Computed values

[PBEsol] CHfN2Nb2 (No. 164), neutral antisite niobium on the hafnium sublattice, cell size N_atoms = 24: density of electronic states g(E) within roughly 0.4 eV on either side of the Fermi level = 0.379 states/eV per atom
[revPBE] CHf2N2Zr (No. 164), neutral zirconium monovacancy, cell size N_atoms = 24: density of electronic states g(E) within roughly 0.4 eV on either side of the Fermi level = 0.175 states/eV per atom
[PBEsol] Ti2CN (P4/mmm), (110) surface, 4.2 Å film: E_surf = 1.8 J/m^2
[HSE03] SrAl2Si2, (11-20) film, about 8 Å thick (on the ordered crystal's own axes), with Ca for the outermost Sr: calculated lowest direct bandgap = 1.243 eV
[LDA] ordered AlP0.5As0.5 (No. 6): orientationally averaged electronic relative permittivity εr,∞ = 8.951, directionally averaged long-wavelength refractive index = 2.992
[PBE] Al4Sr (1 0 0) (No. 139), 6.7 Å slab (remark: doubtful): density of electronic states g(E) within roughly 0.2 eV on either side of the Fermi level = 0.577 states/eV per atom
[LDA] VRuO4 (P21/c), (010) surface, 7.1 Å film: work function φ = 5.6 eV
[LDA] CdCl2-type NiI2 (R-3m), sheet, 2 layers (remark: not the ground state): ionization potential (IP) = 5.3 eV
[LAK] MoO8Sn2V (No. 44) (remark: doubtful: it includes the strain energy of another functional's geometry): E_f = -2.2 eV per atom
[r2SCAN] aluminium (Al), neutral vacancy, cell size N_atoms = 27 (remark: doubtful: the k-mesh, or the interpolation on it, may be too coarse): density of electronic states g(E) within roughly 0.4 eV on either side of the Fermi level = 0.337 states/eV per atom
[r2SCAN] Cu2Ni, film with its surfaces parallel to the (010) planes, around 11 angstroms thick, outermost copper swapped out for aluminum: calculated bandgap = 0.0 eV
[LDA] Pt4Se10Sn (No. 12), 2D sheet, 1 layer thick: ionization potential (IP) = 5.7 eV
[GFN1-xTB (tight binding)] ordered Sn0.2Si0.8C (No. 160): bulk elastic modulus = 200 GPa
[PBE] HfO4Sn (1 0 0) (No. 65), 6.8 Å slab: calculated lowest direct bandgap = 1.720 eV
[PBEsol] B2NP (R3m), (11-20) surface, 5.8 Å film: EA = 4.3 eV
[SevenNet-0 (machine-learned potential)] ZnSnO3 (C2/m), (001) surface, 18.0 Å film: E_surf = 0.6 J/m^2